Simulation summary

According to GW (G₀W₀@PBE), cassiterite (SnO₂) has a calculated band gap of 2.4 eV. In the lab, it shows a band gap of 3.5 eV (approximate). According to DFT (PBE), rutile (TiO₂) has a calculated band gap of 1.9 eV. Experiment gives it a band gap of 3.06 eV (rutile, direct). At the r²SCANh level, Ge5Si [P-3m1] (-2% biaxial strain in the (0001) plane) shows a calculated band gap of 0.7 eV. According to HSEsol, Rb₂Li₂AsBr [R3m] (same cell size and shape as K₂Li₂AsBr) has a calculated band gap of 0.7 eV. At the r2SCAN meta-GGA level, PbSnAs2 [R3m] (-0.8% biaxial strain in the (0001) plane) shows a calculated band gap of 0.4 eV. According to r2SCAN meta-GGA, LaLuAl2O6 [I-42m] has a calculated band gap of 4.4 eV. According to DFT (PBEsol), Pd₂Ni₂GeSi [P6̄m2] has a calculated band gap of 0.0 eV. According to GLLB-SC, cubic perovskite CaTiO₃ has a calculated band gap of 4.0 eV. When CaTiO3 (Pnma) is measured, the band gap is 3.4 eV. According to HSE06@PBE, ordered Ga₀.₅Al₀.₅Sb [R3m] has a calculated band gap of 0.6 eV. According to DFT (PBE), a 2D slab of GeSc₂SeTe₃ has a calculated band gap of 0.0 eV. At the GFN1-xTB (tight binding) level, ordered Si₀.₅Ge₀.₅ [Imm2] (biaxially strained by -0.5% in the (001) plane) shows a calculated band gap of 0.0 eV. When Si0.5Ge0.5 (alloy, amorphous) is measured, the optical gap is 1.45 eV (film, hydrogenated a-Si,Ge:H, about 50 at.% Ge, glow discharge, Tauc plot). According to r2SCAN meta-GGA, Cs₂PbSnCl₆ [P4/m] (-3% strain along [110], no Poisson relaxation) has a calculated band gap of 1.6 eV.